Computed values

alpha-Al2O3, ruthenium dopant on an aluminum site, charge +1, spin 1, about C1 symmetry, nucleus: Ru with 6 O at 1.93 to 1.99 Å, part of the defect and with the most spin | HSE06 hybrid DFT (remark: transition-metal guests' couplings missed their lab check; the orbital term is left out, and may be large) | smallest-magnitude principal value of the ¹⁰¹Ru hyperfine tensor 34.8 MHz | intermediate-magnitude principal value of the ¹⁰¹Ru hyperfine tensor 93.6 MHz | A(¹⁰¹Ru) principal component of largest magnitude 95.3 MHz | A_iso core-polarization term for ¹⁰¹Ru 21.6 MHz
amorphous In-Zn oxide (In:Zn = 1:1), Zn atom (bonded to 4 O at 1.92 to 2.03 Å) (the highest in coupling of 3 such), defect-free, quenched sample 7 | r2SCAN meta-GGA (remark: such values missed their lab check; a learned potential made the glass) | C_Q (e²qQ/h) of ⁶⁷Zn 20.4 MHz | EFG asymmetry parameter η 0.14